Computed values

r²SCAN run on a-InGaZnO₄ (low density, 5.53 g/cc), O atom (bonded to 2 In and 1 Ga; 2.72 Å from the defect) at an O vacancy holding two H (charge 0; as two H on metals; the missing O was bonded to 4 In; nearest metals In at 2.1 Å, In at 2.3 Å, In at 2.3 Å, In at 2.5 Å and Zn at 3.5 Å) (remark: not checked against measurements; a learned potential made the glass; the structure isn't a minimum in HSE06; with the core hole its sign may differ) finished: initial-state ΔBE(O 1s) vs. the O mean in the defect-free film = 0.21 eV, O 1s binding energy shift in the initial-state approximation, relative to the same atom without the defect = 0.40 eV